Simulation summary

Formula; System; Theory; Remark; Smallest eigenvalue of the on-site force-constant matrix of F [eV/Å²]; on-site force constant of F along the intermediate principal axis [eV/Å²]; Largest eigenvalue of the on-site force-constant matrix of F [eV/Å²]
4H-SiC; interstitial fluorine atom (F(i)), 4H, q = +1; r2SCAN meta-GGA; rough, as an atom is too loosely held to be harmonic; 1.5; 5.3; 39.7